Simulation summary

NaYbS2 (space group No. 166), uniaxial strain ε = +2% along [0001] by HSE06 (remark: 4f levels left out) → calculated minimum direct band gap 4.258 eV